With MACE-MPA-0 (machine-learned potential), we obtain for CdMnTe2 (P3m1) (remark: not the ground state; without LO-TO splitting) a maximum zone-center phonon frequency (no LO-TO splitting) of 164 cm⁻¹.
With MEAM (force field), we obtain for CoCu (P63/mmc) (remark: without LO-TO splitting) a maximum zone-center phonon frequency (no LO-TO splitting) of 229 cm⁻¹.
With SevenNet-0+D3(BJ) (machine-learned potential), we obtain for Rb3PtO2 (P42/mnm) (remark: without LO-TO splitting) a maximum zone-center phonon frequency (no LO-TO splitting) of 601 cm⁻¹.
With PBE, we obtain for PdNi (P-6m2) (remark: without LO-TO splitting) a maximum zone-center phonon frequency (no LO-TO splitting) of 241 cm⁻¹.